α-cristobalite SiO2(101) with 4.9 single silanols per nm², band of the Si-O stretch of OH bonded to Si (mixed with the bend of OH bonded to Si; motion of the slab's own bonds; 6 modes per cell) at the reacting site before the step O-H* + Mo(NMe2)4 → O-Mo(NMe2)3* + HNMe2, 1.6 nm² cell | DFT (PBEsol) (remark: not checked against measurements; rough, from few k-points) | IIR per cell (in-plane, x + y) 790 km/mol